Calculations on La2YAg3O6 (C2/m) with DFT-PBEsol yield a mean distance d_avg of the 2 nearest atoms from the Ag site of 2.021 angstrom.